## Ba2Zn3In5 (101) surface [Ibam, #72]
r²SCAN results
WF: 3.53 eV

## V2SiC (10-10) surface [P6_3/mmc, #194]
r²SCAN results
WF: 4.10 eV